Q: What does r2SCAN+rVV10//rev-vdW-DF2 give for AlH3(N(CH3)3) adsorbed on Mo(110) precovered with 5.3 I per nm² (1.12 nm² cell) (remark: the same calculation in rev-vdW-DF2 missed its lab check on clean surfaces; it may split as it lands; an adsorbed state may be short-lived)?
A: The adsorption energy penalty vs. the clean surface (positive = weaker binding) is 1.20 eV.

Q: What does PBEsol on rescaled r2SCAN geometries give for the As-C pair (As on Si's site and C off-centre on a vacant Ni site) in NiSi (space group Pnma) (MnP type structure, 96-site supercell, 1.97 Å apart, on lattice sites 2.26 Å apart, sharing no host neighbours, C beside 3 Si and 1 Ni) (remark: not checked against measurements; may include binding to the vacancy beside C; the interaction reaches far, so further shells and periodic images may matter)?
A: The binding energy (positive for attraction) is -0.056 eV.

Task: estimate the DFT-PBEsol result for the band of the antisymmetric In-O stretch of O bonded to Hf and three In (mixed with the In-O stretch of O bonded to Hf and two In; one mode per cell) at the reacting site after the step HfCl4 → HfCl3* + Cl* on clean bixbyite-type In2O3(111) surface (1.8 nm² supercell) (remark: the product may have lower forms).
Answer: average length of the stretching bonds 2.204 angstrom

Q: What does DFT-r2SCAN give for C hopping between interstitial positions in titanium aluminum nitride TiAlN2 (space group I41/amd) (at rest C takes a site of N and pushes that atom out, at the highest saddle for diffusion within the (001) plane, C next to 2 Al and 2 N and 4 Ti)?
A: The C Bader charge is -1.48 e and the V_Bader(C) is 10.2 Å3.